Formula & Symmetry & Theory & Volume [Å³ per atom] \\
\hline
Sr2N & R-3m & DFT (PBE) & 29.9 \\
orthorhombic MgCuSe2 & Pmn2_1 & PET-MAD-S 1.6 (machine-learned potential) & 23.2 \\